Computed values

r²SCAN run on Ga3PtCa3 (C2/m, #12) finished: nearest-neighbour bond length d(Pt–Ga) = 2.51 Å, minimum Ga–Ga interatomic distance = 2.58 Å, nearest-neighbour bond length d(Ca–Ga) = 3.11 Å, nearest-neighbour bond length d(Ca–Pt) = 3.12 Å